- bixbyite indium oxide (Ia-3, #206), Zn_{In}-Al_{In} complex, charge 0, spin 1/2, on the In site with 6 O at a mean 2.18 Å and the In site with 6 O at a mean 2.19 Å, about C1 symmetry, nucleus: Zn with 4 O at 2.01 to 2.14 Å, part of the defect, 2.65 Å from the atom with the most spin: HSE06 (remark: a lower, rearranged state exists; the isotropic part lacks core polarization) a_iso(⁶⁷Zn) -16.6 MHz, axial hyperfine parameter b(⁶⁷Zn) (where A∥ = a + 2b) 1.03 MHz
- monoclinic hafnium oxide (P21/c, #14), Li_{i}-Sn_{Hf} complex, charge 0, spin 1/2, about C1 symmetry, nucleus: O with 2 Hf at 2.03 to 2.12 Å, 1 Sn at 2.18 Å and 1 Li at 2.21 Å, 2.18 Å from the atom with the most spin: HSE06 (remark: this charge is never the stable one) ¹⁷O A_iso -91.0 MHz, axial component of the ¹⁷O hyperfine tensor, (A∥ − A_iso)/2 -11.6 MHz, quadrupolar coupling constant χ of oxygen-17 -2.42 MHz, asymmetry parameter η 0.39, Voronoi spin population of the atom 0.079 electrons, s-projected spin magnetization within the atom's PAW sphere 0.010 electrons